Simulation summary

Compound	Symmetry	Case	Method	Result
Sr2AgNpS5	Cmc21	-	r²SCAN shifted to the HSE06 gap	refractive index at long wavelengths 2.93; electronic permittivity 8.58; refractive index at 589 nm 2.45; birefringence at long wavelengths 0.503; birefringence at 589 nm 0.454; onset of direct absorption at 1 per μm 0.97 eV
Hf4ZrC5	#87	-	r2SCAN meta-GGA	interband ε2 (3 eV) 10; interband ε2 (5 eV) 8.8
SrLaNi2Ge4	#38	-	r2SCAN meta-GGA	elastic constant (C44) 57.5 GPa; elastic constant (C55) 65.0 GPa; elastic constant (C66) 45.8 GPa
Pb2HgSnBr8	#10	119Sn Mössbauer spectrum	r²SCAN+rVV10	isomer shift against CaSnO3 or SnO2 (Sn) 4.22 mm/s; quadrupole splitting (Sn) -0.22 mm/s; field gradient Vzz (Sn) 2.52 ×10²¹ V/m²; field gradient's asymmetry (Sn) 0.69
NICl	P21/c	-	r²SCAN+rVV10	quadrupole coupling size (I) 3090 MHz; highest NQR line (I) 926 MHz; field gradient Vzz (Cl) -22.0 ×10²¹ V/m²; field gradient's asymmetry (Cl) 0.70; quadrupole coupling size (Cl) 43.5 MHz; highest NQR line (Cl) 23.5 MHz
Ti2NbBi	#123	-	r2SCAN meta-GGA	electrons per atom (filled shells, Bi 6p) 3.6; band centre from the Fermi level (filled shells, Bi 6p) -4.13 eV
CaSc2Ag3	#123	-	r2SCAN meta-GGA	electrons per atom (filled shells, Sc 3d) 1.9; band centre from the Fermi level (filled shells, Sc 3d) -1.72 eV; electrons per atom (filled shells, Ag 4d) 9.8; band centre from the Fermi level (filled shells, Ag 4d) -5.26 eV
MgCoP2O7	#2	-	r²SCAN+U shifted to the HSE06 gap	onset of direct absorption at 1 per μm 4.98 eV; calculated onset above band gap 0.03 eV; onset of direct absorption at 10 per μm 7.20 eV; direct absorption at 589 nm 0.00 per μm; efficiency of an ideal solar cell 0.5 μm thick by direct absorption 0.0 %